Calculated properties

- rhombohedral ordered Hf0.5Ti0.5N(11-20) surface in R-3m, 7.7 Å film: GGA-PBEsol calculated band gap 0.00 eV
- Ba2TiMnSe6, (10-10)-oriented film, about 12 Å thick, with Te for the outermost Se: r²SCAN calculated band gap 0.00 eV
- monoclinic Ta2Mo2C3(010) surface in C2/m, 6.2 Å film: AM05 calculated band gap 0.00 eV
- BaMg3 in Fm-3m, (110) surface, 16.5 Å film: N12-SX calculated band gap 0.00 eV
- monoclinic Nb3WMo6 in P21/m: optB88-vdW calculated band gap 0.00 eV
- tetragonal PdAu4Ag4 in I4/mmm: optPBE-vdW calculated band gap 0.00 eV
- ZrPd5Ag2 in I4/mmm, (100) surface, 10.1 Å film: HSE06 calculated band gap 0.00 eV
- tetragonal Li6S2Se in I4/mmm: MGGAC calculated band gap 4.18 eV
- rhombohedral ordered Mg0.5Cd0.5Se0.5Te0.5(11-20) surface in R3m, 4.4 Å film: GW (G0W0 from PBEsol) calculated band gap 4.44 eV
- orthorhombic NaCa3Bi2H in Immm: vdW-DF-cx calculated band gap 0.89 eV
- Ti3Rh2Pd in P4/mmm, (110) surface, 6.1 Å film: r²SCAN calculated band gap 0.00 eV
- α-ZrSi(110) surface, 8.3 Å film: HSE03 calculated band gap 0.00 eV; vs lab value: bulk ZrSi (B27, Pnma): band gap 0 eV (metallic, no gap)
- tetragonal YPt2GaGe(100) surface in P4/nmm, 8.3 Å film: BEEF-vdW calculated band gap 0.00 eV
- Pd8CdAu7Bi2 in Cm: HISS calculated band gap 0.00 eV
- BaHCl in P4/nmm: vdW-DF2 calculated band gap 3.69 eV
- cubic Cs2TaBr6(110) surface in Fm-3m, 11.3 Å film: HSE06 calculated band gap 0.00 eV
- rhombohedral ordered PbS0.5Te0.5 in R3m: HSE06 calculated band gap 1.46 eV
- monoclinic InAlTe3(010) surface in Cc, 19.3 Å film: HSE06 calculated band gap 1.47 eV
- rhombohedral CoNi2Al2(10-11) surface in R-3m, 9.1 Å film: HSE06 calculated band gap 0.00 eV
- tetragonal Hf2Pt2InSb(110) surface in I-42d, 6.7 Å film: HSEsol calculated band gap 0.00 eV
- monoclinic N2S3Cl2 in P21, two-dimensional crystal, 2 layers: HSE03 calculated band gap 2.25 eV
- monoclinic YMoN3 in P21/m: HISS calculated band gap 2.79 eV
- tetragonal Sc4BBi2 in I4/mmm: HSE06 calculated band gap 0.00 eV
- Mg3ScNi4 in P4/mmm: HSE06 calculated band gap 0.00 eV